Computed values

Q: What does LDA on r2SCAN+rVV10 geometries give for a free-standing (001) film of 6 cation layers cut from tetragonal (P42/nmc) HfO2 (indexed on a 3.6 × 3.6 × 5.2 Å cell, with 1 × (3 O replaced by 2 N) on each face per 25 Å² cell) (remark: not checked against measurements)?
A: The relative energy of the parent bulk polymorph, referenced to bulk monoclinic P21/c is 114.6 meV per cation.

Q: What does LDA on r2SCAN+rVV10 geometries give for a freestanding Hf0.5Zr0.5O2 membrane with (101) faces and 3 cation layers, derived from the tetragonal P42/nmc polymorph (hkl for a 3.6 × 3.6 × 5.2 Å cell, Hf/Zr planes alternating, 4 × (O → 2 F) per face per 45 Å²) (remark: not checked against measurements)?
A: The relative energy of the parent bulk polymorph, referenced to bulk monoclinic P21/c is 84.7 meV per cation.

Q: What does r2SCAN on r2SCAN+rVV10 geometries give for a free-standing (001) film of 6 cation layers cut from polar orthorhombic (Pca21) ZrO2 (polar axis c, 1×2 cell, with 3 × (F⁻ added on the positive face and O replaced by F on the negative face) per 53 Å² cell) (remark: not checked against measurements)?
A: The relative energy of the parent bulk polymorph, referenced to bulk monoclinic P21/c is 50.0 meV per cation and the vacuum-level shift on going from the negatively to the positively polarised face is -0.31 eV.